Within DFT-r2SCAN, ordered TaMn<sub>2</sub>Ge<sub>0.5</sub>Si<sub>0.5</sub> [P4/mmm] (remark: doubtful: it relaxed to a cell whose proportions differ from the given one's by over 8%) is found to have a total magnetic moment per atom of 1.01 Bohr magnetons per atom. Within DFT-r2SCAN, Ni7Cd [Fm-3m] (on the lattice of Ni7Zn) (remark: doubtful) is found to have a total magnetic moment per atom of 0.51 Bohr magnetons per atom. Within TM, Mn2VS4 [C2/m] is found to have a total magnetic moment per atom of 0.79 Bohr magnetons per atom. Within DFT-PBEsol, Rb2VBr2I4 [I4/mmm] is found to have a total magnetic moment per atom of 0.11 Bohr magnetons per atom. CuZnO<sub>2</sub> [I4<sub>1</sub>/amd] was studied in r2SCAN+D4, where its total magnetic moment per atom equals 0.25 Bohr magnetons per atom. Gd<sub>4</sub>PtHg<sub>2</sub>Ga [Pmmm] was studied in DFT-HSE06, where its total magnetic moment per atom equals 3.65 Bohr magnetons per atom. MgVO<sub>2</sub> [C2/m] was studied in LDA+U, where its total magnetic moment per atom equals 0.00 Bohr magnetons per atom. CrRh<sub>2</sub>Se<sub>4</sub> [C2/m] (spins up-up-down) was studied in DFT (LDA), where its total magnetic moment per atom equals 0.12 Bohr magnetons per atom. Within DFT-PBEsol, CrTe<sub>2</sub>F [R-3m] is found to have a total magnetic moment per atom of 0.67 Bohr magnetons per atom. Within AM05, EuCu2Si2 [I4/mmm] (at 16 GPa) is found to have a total magnetic moment per atom of 1.32 Bohr magnetons per atom. Within DFT-PBEsol, LaIrBiO<sub>6</sub> [P-31c] (on the lattice of LaIrSbO6) is found to have a total magnetic moment per atom of 0.11 Bohr magnetons per atom. C15 TaCo<sub>2</sub> was studied in WC, where its total magnetic moment per atom equals 0.21 Bohr magnetons per atom. Within DFT-PBEsol, Mn<sub>3</sub>Cr<sub>5</sub>Fe<sub>3</sub>Si<sub>5</sub> [R3m] (remark: doubtful) is found to have a total magnetic moment per atom of 0.01 Bohr magnetons per atom. Within DFT-r2SCAN, FeCo<sub>3</sub>Pt [P2<sub>1</sub>/m] (at 4 GPa) is found to have a total magnetic moment per atom of 1.77 Bohr magnetons per atom. Within WC, NiLu<sub>2</sub>S<sub>4</sub> [Fd-3m] (remark: not the ground state) is found to have a total magnetic moment per atom of 0.25 Bohr magnetons per atom. Within DFT-PBEsol, FeTe (iron telluride) [Cmcm] is found to have a total magnetic moment per atom of 0.00 Bohr magnetons per atom.